{"compound": "BaAgSeF", "space_group": "P4/nmm", "method": "r²SCAN+rVV10", "volume [Å^3/atom]": 22.0}
{"compound": "BaSr2(PO4)2", "space_group": "R3m", "method": "HSE06", "volume [Å^3/atom]": 13.7}